Simulation summary

Task: estimate the HSE06 result for VWHf2O8 (space group #65) ((100)-plane biaxial strain: +2%).
Answer: net moment 0.2 μB/atom

Task: estimate the PBEsol result for CrTa2N3 (space group #174).
Answer: net moment 0.2 μB/atom

Q: What does r2SCAN+rVV10 give for NiP2SnSe6 (space group #5)?
A: The net moment is 0.2 μB/atom.

Task: estimate the PBEsol result for AlCoFe2 (space group #123).
Answer: net moment 1.4 μB/atom

Q: What does PBE give for NbRuSr2O6 (space group #87)?
A: The net moment is 0.1 μB/atom.

Task: estimate the PBEsol result for NiPt2RuSi4 (space group #6).
Answer: net moment 0.0 μB/atom

Task: estimate the PBEsol result for Ni2PtCo (space group #25).
Answer: net moment 0.9 μB/atom

Task: estimate the PBEsol result for FeCaSr2O4 (space group #47).
Answer: net moment 0.4 μB/atom

Task: estimate the PBEsol result for CoRuMn2Ge2 (space group #187).
Answer: net moment 0.9 μB/atom

Q: What does PBE give for PtFe (space group #44) (strained +5.4% in shear between [100] and [010])?
A: The net moment is 1.6 μB/atom.
As measured, unstrained PtFe (L1_0, P4/mmm) has a saturation moment per atom of 1.7 μB (approximate value, magnetometry).

Q: What does HSE03 give for Ba2HfRuO6 (space group P4/mmm) (-0.8% biaxial strain in the (001) plane) (remark: not the ground state; doubtful: the k-mesh, or the interpolation on it, may be too coarse)?
A: The net moment is 0.2 μB/atom.

Task: estimate the LDA result for MnFe2 (space group C2/m) (+2.4% uniaxial strain along [001], other dimensions held).
Answer: net moment 0.0 μB/atom

Task: estimate the PBE+U result for Os2GdB2 (space group #70).
Answer: net moment 1.4 μB/atom

Q: What does r²SCAN give for CdFeBO4 (space group Pnma)?
A: The net moment is 0.0 μB/atom.

Task: estimate the PBE result for NiCo2FeB4 (space group #6) ((100)-plane biaxial strain: -3%).
Answer: net moment 0.0 μB/atom

Task: estimate the r²SCAN result for Gd3YNi4Sb4 (space group P-43m) (at 12 GPa).
Answer: net moment 1.8 μB/atom